Computed values

Formula  Symmetry  Case  Method  Density of states within about 0.2 eV of the Fermi level [states/eV per atom]  Mean Fermi velocity [10⁵ m/s]  Energy relative to the unstrained cell [meV/atom]  Uniaxial stress, positive in tension [GPa]
rhombohedral BaPdCdGa  R3m  [0001] axis strained by +2%, remaining dimensions unchanged  PBEsol  0.610  4.841  1.678  1.080